- CrMn4Ga in C2/m: r2SCAN average Bader volume of Cr 13.9 Å³, average Bader volume of Mn 14.1 Å³, average Bader volume of Ga 17.3 Å³